First-principles data

crystal; case; functional; remark; decadic logarithm of the rate of uptake on adsorbate-free Si normalised to that on Si3N4 (lower bound, 400 °C); decadic logarithm of the rate of uptake on adsorbate-free Si normalised to that on Si3N4 (lower bound, 500 °C); decadic logarithm of the rate of uptake on adsorbate-free Si normalised to that on Si3N4 (lower bound, 600 °C); upper-bound log10 relative uptake rate on clean, unpassivated Si with respect to Si3N4 at 400 °C; upper-bound log10 relative uptake rate on clean, unpassivated Si with respect to Si3N4 at 500 °C; upper-bound log10 relative uptake rate on clean, unpassivated Si with respect to Si3N4 at 600 °C
bare Si(100), with buckled dimers (p(2×2)) versus amorphous Si3N4 with 4.3 NH2 and 4.3 NH per nm²; initial uptake of B2H6 with no inhibitor, precursor partial pressure 10 Pa; transition-state theory on HSE06-D3(BJ)//r2SCAN+rVV10 (no better than guessing on published processes); "r2SCAN+rVV10 missed its lab check on sticking probabilities; first steps on ideal surfaces, not a film's selectivity; one patch of a glass that a learned potential made; the limits are for a further step that takes 1 s or no time; the slab has a lower form; this approach missed its lab check on selectivity; uptake on bare Si may be too low"; -0.7; -2.2; -3.4; 8.7; 9.3; 9.7